According to LDA, neutral antisite Co on the Ge sublattice (Co_{Ge}) in Co4Ge2Si2Zr3 (Immm) (33 atoms per supercell, pure elements as reference) (remark: doubtful: it includes the strain energy of another functional's geometry) has a defect formation energy of 2.06 eV.
According to PBEsol, a neutral H interstitial in TlCdSbBr6 (P312) (27-atom cell, from the pure elements) has a defect formation energy of 1.62 eV.
At the PBEsol level, a neutral Zr vacancy (V_{Zr}) (next to 1 B and 5 N) in BN4Zr5 (I4/m) (30 atoms per supercell, pure elements as reference) shows a defect formation energy of 4.86 eV.
At the PBEsol level, a neutral Rh vacancy (V_{Rh}) (site 3 of 3) in Ca2Rh4SbSn3 (P-4m2) (30 atoms per supercell, pure elements as reference) shows a defect formation energy of 0.90 eV.